Q: What does DFT-PBEsol give for the (001) surface plane of trirutile WV2O6 (12.9 Å thick)?
A: The density of states within about 0.2 eV of the Fermi energy is 0.546 states/eV per atom, the spin polarization around the Fermi energy is 62.37 % and the largest on-site spin moment is 1.238 μB.

Task: estimate the DFT-PBEsol result for Re at the Ru position in Ca2Ru2O7 (#227) (1 out of 8).
Answer: spin polarization around the Fermi energy -1.71 %

Q: What does DFT-HSE06 give for Hf at the Ti position (6-fold site) in LiScTi2O6 (#146) (1 out of 8)?
A: The calculated widest DOS gap near the Fermi level EF is 5.046 eV and the calculated E_gap (HOMO-LUMO) is 5.046 eV.

Q: What does optB86b-vdW give for the (101) surface plane of Nb2Ru3Al (#123) (11.7 Å thick)?
A: The density of states within about 0.2 eV of the Fermi energy is 0.645 states/eV per atom.

Q: What does DFT-PBEsol give for a neutral Cu-on-Ni antisite in NiCuAl3 (P3m1) (30-atom cell, from the pure elements)?
A: The formation energy is 1.21 eV.

Task: estimate the r2SCAN+D3(BJ) result for the (111) surface plane of Hf6In2S (#225) (15.8 Å thick).
Answer: surface energy σ 2.29 J/m2

Task: estimate the DFT-PBEsol result for neutral C at an interstitial site in YbRhIn5 (#123) (supercell size: 28 atoms, reference: pure elements).
Answer: formation energy 2.22 eV

Q: What does DFT-r2SCAN give for Zr5SeS3 (#8)?
A: The average distance d_avg from Se to the 6 nearest atoms is 2.794 Å and the average distance d_avg from S to the 6 nearest atoms is 2.679 Å.

Task: estimate the DFT-HSE06 result for a slab model of the (0001) surface of Cr3N2 (thickness of about 7 Å, with substitution of the outermost N by C).
Answer: calculated band-gap energy 0.00 eV

Q: What does DFT (LDA) give for Au at the Pt position in TiCoPtAl (#160) (1 out of 8) (remark: doubtful)?
A: The net μ_spin per cell is 0.017 μB and the largest on-site spin moment is 0.975 μB.

Q: What does BLYP give for a neutral Hg vacancy defect in HgMnO3 (#148) (40 atoms per supercell) (remark: doubtful: the moment doesn't fit the electron count, so bands are partly filled on this k-mesh)?
A: The calculated widest DOS gap near the Fermi level EF is 0.672 eV and the calculated E_gap (HOMO-LUMO) is 0.000 eV.

Q: What does DFT-HSE06 give for Zn7S3Se4 (#160)?
A: The calculated widest DOS gap near the Fermi level EF is 2.514 eV and the calculated E_gap (HOMO-LUMO) is 2.514 eV.